{"formula": "WMoSe₆", "sg": "No. 123", "xc": "PET-OMAD-S (machine-learned potential)", "single-crystal elastic constant C44 [GPa]": 10.42, "polycrystalline Poisson's ratio ν (Hill average)": 0.359}